monoclinic AlZn3 in C2/m, No. 12, (010) biaxial strain, ε = +1% / optB88-vdW (remark: doubtful: the k-mesh, or the interpolation on it, may be too coarse) / volume per atom 15 Å³ per atom
tetragonal Cu2CaSi2N in I4/mmm, No. 139 / PBEsol / bulk modulus K 116 GPa
orthorhombic ZrBiCuS4 in Imma, No. 74, under 1 GPa / PBEsol / lowest optical phonon frequency at Γ (imaginary shown as negative) 37.94 1/cm
KNa2LaI6 in R3, +1.5% biaxial strain in the (0001) plane, other dimensions held / HSE06 / calculated band gap 4.6 eV
tetragonal SnInCu in P4_2/mmc, No. 131 / LDA / mean density of states in a window of roughly ±0.2 eV centred on EF 0.331 states/eV per atom
BaAg3Pb in I4mm / WC / lowest optical phonon frequency at Γ (imaginary shown as negative) -36.71 1/cm
triclinic ordered Au5Sn0.5Ge0.5 in P-1, No. 2 / PET-OMAD-S (machine-learned potential) / volume per atom 18 Å³ per atom
tetragonal TaTiGe in I4/mmm, No. 139 / PBEsol / mean density of states in a window of roughly ±0.2 eV centred on EF 0.554 states/eV per atom / GH 39.67 GPa / Hill Young's modulus EH 109.8 GPa / C11 190.0 GPa / C12 187.9 GPa / C13 86.42 GPa
tetragonal BaNaSF in P4/nmm, No. 129, uniaxially strained by +3.6% along [001] / RS-DDH / calculated minimum direct band gap 5.258 eV
kesterite ZnAg2SiSe4 / PET-OMAD-S (machine-learned potential) / bulk modulus K 60 GPa
orthorhombic NiMoZrSi3 in Amm2, No. 38 / HSE06 / lowest optical phonon frequency at Γ (imaginary shown as negative) 144.4 1/cm
monoclinic ordered Mg0.5Cd0.5Te0.5S0.5 in Pm, No. 6 / B1WC / volume per atom 28 Å³ per atom
rhombohedral WZn2MgO6 in R3, No. 146 / r2SCAN / average electron effective mass 1.45 m0
monoclinic VNb3Ta2AsP5 in Cm, No. 8 / vdW-DF3-opt2 (remark: doubtful: it includes the strain energy of another functional's geometry) / enthalpy of mixing ΔH_mix from the Cm end members Ta2Nb4AsP5 and Ta2V4AsP5 14.97 meV atom⁻¹
Mg4Sc4ZnCu in Cmmm / r2SCAN / heat of formation -0.2 eV per atom
cubic V4MoHf in F-43m, No. 216 / r²SCAN+D3(BJ)-ATM / mean density of states in a window of roughly ±0.2 eV centred on EF 1.566 states/eV per atom